{"formula": "InGaZnO4 in the amorphous state", "case": "O atom (neighbours Ga at 1.89 Å (which has 4 O), In at 2.12 Å (6 O), Zn at 2.17 Å (4 O), In at 2.19 Å (5 O); 2.78 Å from the defect) at an O vacancy (charge 0; the missing O was bonded to 1 In, 1 Ga and 2 Zn; nearest metals In at 1.7 Å, Zn at 1.9 Å, Zn at 2.1 Å, Ga at 2.6 Å and In at 3.3 Å), 1 eV broadening, energy scale calibrated to ZnO's measured peak", "xc": "r2SCAN with a full core hole", "remark": "such values missed their lab check; a learned potential made the glass", "O K-edge absorption onset at a cross section of 0.25 Mb [eV]": 532.13, "intensity-weighted mean energy of the O K-edge absorption (528–548 eV) [eV]": 538.51, "O K-edge XAS peak position (1st of 2 peaks) [eV]": 533.8, "position of the 2nd of 2 oxygen K-edge absorption peaks [eV]": 538.9}
{"formula": "Ga2O3 in the amorphous state", "case": "O atom (neighbours Ga at 1.85 Å (which has 4 O), Ga at 1.89 Å (4 O), Ga at 2.05 Å (5 O); 3.57 Å from the defect) at an O vacancy (charge 0; the missing O was bonded to 2 Ga; nearest metals Ga at 1.3 Å, Ga at 1.6 Å, Ga at 3.0 Å, Ga at 3.5 Å and Ga at 3.7 Å), 1 eV broadening, energy scale calibrated to ZnO's measured peak", "xc": "LAK with a full core hole on r2SCAN geometries", "remark": "such values missed their lab check; a learned potential made the glass; includes a lasting rearrangement of the glass", "O K-edge absorption onset at a cross section of 0.25 Mb [eV]": 532.57, "intensity-weighted mean energy of the O K-edge absorption (528–548 eV) [eV]": 538.61, "O K-edge XAS peak position (1st of 4 peaks) [eV]": 534.5, "position of the 2nd of 4 oxygen K-edge absorption peaks [eV]": 536.6, "position of the 3rd of 4 oxygen K-edge X-ray absorption peaks [eV]": 538.3, "O K-edge NEXAFS peak position (4th of 4) [eV]": 543.8}